formula & symmetry & case & method & result \\
\hline
C54 TiGe2 & Fddd & - & r2SCAN+rVV10 & net magnetic moment 0.00 μB/atom \\
Li2BiSbS4 & C2 & - & HSE06 & net magnetic moment 0.00 μB/atom \\
NaAlSi$_{3}$O$_{8}$ & #4 & element: Na & a learned potential, harmonic, on a structure that the potential relaxed and DFT didn't & lowest optical phonon at Γ (negative if imaginary) by a learned potential 40 cm⁻¹; highest phonon at Γ without the LO shift by a learned potential 1191 cm⁻¹; lowest phonon among the waves that double the cell (negative if imaginary) by a learned potential 36 cm⁻¹; most imaginary phonon (negative, or 0 if there is none) by a learned potential 0 cm⁻¹; top of the phonon spectrum by a learned potential 1237 cm⁻¹; mean phonon frequency by a learned potential 523 cm⁻¹ \\
CoCuBe$_{2}$ & #123 & - & linear response in PBEsol & electron-phonon coupling λ 0.20 \\